[DFT (r2SCAN)] TaNb(PO4)3 in R3c: tantalum electric field gradient (Vzz) = 1.60 ×10²¹ V/m², ηQ(Ta) = 0.00, Ta quadrupolar coupling constant CQ (absolute value) = 122 MHz, highest NQR transition frequency for Ta = 26.2 MHz, niobium electric field gradient (Vzz) = -12.8 ×10²¹ V/m², ηQ(Nb) = 0.00
[DFT (r2SCAN)] Sr4LaZn5 in P4/mmm: total magnetic moment per atom = 0.03 μB per atom